formula & case & functional & remark & E$_{LUMO}$ of the reacted slab vs. vacuum (any gas-phase product removed) [eV] \\
\hline
α-cristobalite SiO2(101) with 4.9 single silanols per nm² & reaction Al-O-H* + LaCp3 → Al-O-La(C5H5)2* + CpH (next cycle's ligand exchange; following O-H* + AlMe3 → O-AlMe2* + CH4 and then O-AlMe2* + H2O → O-AlMe(OH)* + CH4 and then O-AlMe(OH)* + H2O → O-Al(OH)2* + CH4; the grafted Al is bonded to one O and one OH of the surface), 1.63 nm² cell & HSE06-D3(BJ)//r2SCAN+rVV10 & the reference surface relaxed to a lower form; the starting fragment isn't quite the equation's & -1.67 \\